Computed values

According to PET-OMat-S+D3(BJ) (machine-learned potential), a Sb-on-Si substitution in Si2N2O [Cmc2_1] (1/12 substitution) has a ΔE_sub of 6.06 eV.
According to SCAN, a (11-20)-oriented surface of KSn2AsBr2 [P-6m2] (film thickness 8.3 Å) (remark: doubtful: it includes the strain energy of another functional's geometry) has a surface energy of 0.25 J m⁻².
At the GGA-PBEsol level, thortveitite-type Lu2Si2O7 shows a formation energy per atom of -3.27 eV per atom.
At the GGA-PBEsol level, an Al-on-Ge substitution (site 2 of 2) in HfZrGe2O8 [I-4] (1/4 substitution) shows a computed widest DOS gap near the Fermi level EF of 3.827 eV and a computed E_LUMO − E_HOMO of 0.000 eV.